Computed values

| Crystal | Symmetry | System | Theory | Remark | ΔH_f [eV/atom] | experiment |
|---|---|---|---|---|---|---|
| Pb3Ge2Sn | P3m1 | - | PBEsol | - | 0.24 | - |
| AlB7N8 | Pmm2 | - | r2SCAN+D3(BJ) | - | -1.24 | - |
| In5PAs2Sb2 | Cm | - | PET-OMat-S (machine-learned potential) | - | -0.17 | - |
| intermetallic PbSn | R-3m | - | MACE-MPA-0 (machine-learned potential) | - | 0.03 | - |
| GeSi5 | P3m1 | - | PET-OMAD-S (machine-learned potential) | - | 0.01 | - |
| HfGeTe4 | Cmc21 | - | SevenNet-l3i5 (machine-learned potential) | - | -0.48 | - |
| MnCa8Ge2O14 | Imm2 | - | PBE+U | - | -2.95 | - |
| cadmium metasilicate (CdSiO3) | Cm | - | MACE-MPA-0 (machine-learned potential) | - | -1.96 | CdSiO3 (phase not stated): formation enthalpy = -1189 kJ/mol, or -2.465 eV/atom (298 K) |
| Al2In2P3Sb | Amm2 | Ima2 order | PET-MAD-S 1.6+D3(BJ) (machine-learned potential) | - | -0.38 | - |
| AlHf2C MAX phase | P63/mmc | - | r2SCAN+rVV10 | doubtful: it includes the strain energy of another functional's geometry | -0.82 | - |
| LiAgF2 | I41/amd | - | LDA | - | -1.99 | - |
| intermetallic RuCu2Al6 | I4/mmm | - | MACE-MPA-0 (machine-learned potential) | - | -0.25 | - |
| Sn2Ge3Si3 | P3m1 | - | MACE-MPA-0 (machine-learned potential) | - | 0.09 | - |
| Ge2As2Te5 | P3m1 | P3m1 order with 29% unlike pairs | rev-vdW-DF2 | - | -0.05 | - |
| Ti4NbN5 (titanium niobium nitride) | R-3m | - | r²SCAN | - | -1.79 | - |
| Zn2Cd2STe3 | Cm | - | PBEsol | - | -0.43 | - |
| Ag3NO4 | P-43n | - | SevenNet-l3i5 (machine-learned potential) | - | 0.04 | - |
| CoAgAlSb (cobalt silver aluminum antimonide) | Pmn21 | - | PET-OMat-S (machine-learned potential) | - | 0.03 | - |
| intermetallic AgCuNiIn | F-43m | - | PBEsol | - | 0.07 | - |
| Al2In5NAs6 | Imm2 | - | PET-OMAD-S+D3(BJ) (machine-learned potential) | - | -0.11 | - |
| MoSeTe | P-6m2 | - | LDA | - | -0.45 | - |
| magnesium germanium nitride (MgGeN2) | P3m1 | - | PBEsol | doubtful | -0.50 | - |
| YLuAl2O6 (yttrium lutetium aluminum oxide) | P-3m1 | - | r²SCAN | doubtful: it includes the strain energy of another functional's geometry | -3.64 | - |
| Ru2PtNiSi4 (ruthenium platinum nickel silicide) | Pm | - | PBE | - | -0.63 | - |
| intermetallic MoCo | R-3m | - | PET-OMat-S (machine-learned potential) | not the ground state | 0.26 | - |
| Ti2NbN2 | R3m | - | PET-OMAD-S (machine-learned potential) | - | -1.53 | - |
| Pb3HfZr2O9 (lead hafnium zirconium oxide) | Cmmm | - | PBEsol | - | -2.56 | - |
| ZnCaGeSb2 | P-6m2 | - | r²SCAN | - | -0.31 | - |
| lanthanum tetraboride (LaB4) | P4/mbm | - | PET-MAD-S 1.6 (machine-learned potential) | - | -0.62 | - |
| GeBi3SbSe7 | P3m1 | - | PET-OMat-S (machine-learned potential) | doubtful: it includes the strain energy of another functional's geometry | -0.32 | - |
| ordered MgS0.6Se0.4 | R3m | - | PBEsol | - | -1.33 | - |
| dihydrogen monoxide (H2O) | C2221 | - | LDA | - | -1.36 | H2O (ice, P63/mmc): formation enthalpy = -292.05 kJ/mol (298 K) |